Simulation summary

We ran r²SCAN on trigonal LiAcIr2Ga2 (space group P-3m1) and found that its Re(ε) at 633 nm is -9.4 and its imaginary part of the dielectric function at 633 nm is 24.